Simulation summary

Calculations on the etch step (*C)Si(OH)3 + H2O(g) + H2O(g) → *CH + H2O(g) + Si(OH)4(g) (H2O breaking the last Si-C back bond, with a second H2O as the proton's relay; once the site has reacted with 2 H2O) on 4H-SiC(0001):H (1 H per top Si) (periodic slab with a lateral area of 0.98 nm²) with RPBE//r2SCAN+rVV10 (remark: r2SCAN+rVV10 missed its lab check on barriers; may include the relief of strain in an etched pit; on the hexagonally stacked one of this polytype's two terraces; other bonds change too) yield an energy barrier for the back reaction from the adsorbed product complex of 4.93 eV.
With rev-vdW-DF2//r2SCAN+rVV10, we obtain for the reaction H(surface) + HCl(g) → Cl(surface) + H2(g) on H-passivated Ge(111) (one H per top Ge atom) in which 2.4 H/nm² have been swapped for Cl (lateral cell area of 1.25 nm²) (remark: r2SCAN+rVV10 missed its lab check on metals) a mean energy change of the reaction on going from zero to this coverage of -0.76 eV and an average ΔE of reaction over the coverage range from 0.8 per nm² to the present coverage of -0.75 eV.
With DD-r2SCAN, we obtain for N on O's site next to N on O's site in Si2N2O (Cmc21) (in its lowest form at each charge) (remark: the supercell may bias an open shell's anisotropy; not checked against measurements) a lowest principal value of the elastic dipole tensor for q = +1, E_F = E_VBM (positive = expansive) of 2.1 eV, an elastic dipole tensor, middle principal component, q = +1, E_F at VBM, positive if the defect expands the lattice of 2.7 eV and a highest elastic dipole principal value for the defect with charge +1, Fermi level at the top of the valence band (expansion positive) of 14.9 eV.
With HSE06 on r2SCAN geometries, we obtain for a Zn atom (bonded to 5 O at 1.87 to 2.41 Å) in amorphous In-Ga-Zn oxide (In:Ga:Zn = 1:3:6) (defect-free, quenched sample 8) (remark: such values missed their lab check; a learned potential made the glass) a QCC C_Q for Zn-67 of -32.1 MHz.
With G0W0@ωB97X-D3(BJ)//ωB97X-D3(BJ), we obtain for gaseous Mo(C4H6)(CO)3 (name: (butadiene)tricarbonylmolybdenum) (remark: not checked against measurements) a negative of the energy of occupied level 19 relative to vacuum, counted from the highest, degenerate levels grouped of 26.0 eV, a negative of the energy of occupied level 20 relative to vacuum, counted from the highest, degenerate levels grouped of 33.2 eV and a negative of the energy of occupied level 21 relative to vacuum, counted from the highest, degenerate levels grouped of 34.2 eV.
With rev-vdW-DF2 with HSE06 band edges, we obtain for B on the Se site in arsenic triselenide (C2/m) (4i site, CN = 3 (As), d_avg = 2.64 Å, each μ equal to that of the pure element) (remark: a lower state may be missing; not checked against measurements) an energy of defect formation with the Fermi level at the gap centre of 1.96 eV and a defect charge state q (E_F at midgap) of 1 e.
Calculations on interstitial Pt in α-Al2O3 (R-3c) (charge -1, spin 1/2, about C1 symmetry, nucleus: O with 3 Al at 1.81 to 1.94 Å and 1 Pt at 2.23 Å, 2.23 Å from the atom with the most spin) with DD-PBE0 on HSE06 geometries (remark: this charge is never the stable one) yield an isotropic ¹⁷O hyperfine constant A_iso of -108 MHz, a ¹⁷O dipolar hyperfine coupling T (A∥ = a_iso + 2T) of -24.5 MHz, a ¹⁷O quadrupole coupling constant of 2.19 MHz and a site spin magnetisation (Voronoi-cell integration) of 0.142 electrons.
Calculations on the gas-phase silylation Co(EtCp)2 + SiH4 → Co(EtCp)(SiH3) + EtCpH (EtCpH: 1-ethylcyclopentadiene) with r2SCAN-D4//ωB97X-D3(BJ) (remark: not checked against measurements; the saddle lies below the separated products; part of the path wasn't followed, so the barrier may be higher) yield a H(TS) − H(separated reactants) at 298 K on the doublet (S = 1/2) surface of 97.3 kJ/mol.
With RPBE//r2SCAN+rVV10, we obtain for the removal of one surface atom as MgBr2(g) on MgO(111) (hydroxylated, initial bridging OH: 13.1 nm⁻², OH replaced by Br: 13.1 nm⁻²) (lateral cell area of 0.92 nm²) (remark: not checked against measurements; a rebuilt layer, which a real surface needn't reach; an upper bound) a ΔE_rem (minimum over sites found, any ligands supplied by the surface) of 1.24 eV.
With r2SCAN on HSE06 geometries, we obtain for the In-Cu pair (In_Hf–Cu_i) in monoclinic hafnium oxide (P21/c) (charge -1, spin 1/2, about C1 symmetry, nucleus: Cu with 3 O at 1.96 to 2.27 Å, 1 In at 2.58 Å and 3 Hf at 2.58 to 2.76 Å, part of the defect and with the most spin) (remark: transition-metal guests' couplings missed their lab check; this charge is never the stable one) an A_iso(⁶³Cu) of 2136 MHz and an axial hyperfine parameter b of copper-63 (A∥ = a_iso + 2b) of 43.3 MHz.
Calculations on the W-vacancy pair (W_In–V_Ga) in IGZO (P2/m) (cation-ordered structure, In site coordinated by 6 O, average distance 2.19 Å, total magnetic moment 1 μB for q = +1 and 0 μB for q = 0, metastable configuration for q = +1) with HISS + one-dimensional multiphonon theory with HSE06 coupling (remark: the same atoms are lower as another defect; from an extrapolated curve; near or past the s-wave limit, so it only shows fast capture; such values missed their lab check badly, and real capture can be far faster) yield a hole capture cross-section σ_p at room temperature via direct multiphonon emission, defect charge q = 0 before capture of 3.5e-14 cm².
Calculations on an O atom (bonded to 4 In; to 3 In without the defect; 3.75 Å from the defect) at interstitial H (charge +1; as a hydroxyl; nearest metals Ga at 2.7 Å, Ga at 2.7 Å, In at 2.8 Å, In at 2.8 Å and In at 3.0 Å) in amorphous oxide with a metal composition of In:Ga:Zn = 4:1:1 with LAK on r2SCAN geometries (remark: such values missed their lab check; a learned potential made the glass; the sign means little, as η is near 1) yield a ¹⁷O C_Q of -1.88 MHz.
Calculations on an O atom (bonded to 3 Ga; 3.44 Å from the defect) at interstitial H (charge -1; as H on metal; nearest metals Ga at 1.5 Å, Ga at 2.5 Å, Ga at 2.8 Å, Ga at 3.0 Å and Ga at 3.2 Å) in amorphous Ga2O3 with LAK on r2SCAN geometries (remark: such values missed their lab check; a learned potential made the glass; usually not the lowest form at this charge; includes a lasting rearrangement of the glass) yield a ¹⁷O C_Q of 5.13 MHz.
With rev-vdW-DF2, we obtain for a layer of atomic O on the Si-terminated MnP-type RhSi(011) surface (axes b < a < c, 5.1 O atoms/nm²) (remark: this method missed its lab check on pure metals; metastable, as a structure with a displaced host atom lies lower) an E_ads per O atom vs. gas-phase H2O − H2, negative when exothermic of -0.15 eV.
With DFT-r2SCAN, we obtain for the La-vacancy pair (La_Zr–V_O) in HZO (Pc) (polar orthorhombic, layer-by-layer Hf/Zr ordering on (001), defect charge -3, O site (nearest neighbors: 2 Zr at 2.04–2.16 Å, 1 Hf at 2.13 Å)) (remark: the vacancy's electrons may be shared out unevenly) a Bader charge of one O atom 2.4 Å from the defect center of -1.32 e, a Bader charge of one O atom 2.6 Å from the defect center of -1.33 e, a Bader charge of one Zr atom 2.7 Å from the defect center of 1.87 e, a mean Bader charge per atom for 2 O atoms lying 2.7 Å from the defect center of -1.33 e, a Bader charge of one Hf atom 2.7 Å from the defect center of 1.83 e and a Bader charge of one O atom 2.9 Å from the defect center of -1.33 e.
Calculations on a free-standing 0.85 nm thick (110) film of AuAl2 (Fm-3m) (4 atomic layers) with DFT-r2SCAN yield an optimized spacing between layers 1 and 2, counted from the top surface of 2.082 angstrom, an optimized spacing between layers 2 and 3, counted from the top surface of 2.114 angstrom and an optimized spacing between layers 3 and 4, counted from the top surface of 2.082 angstrom.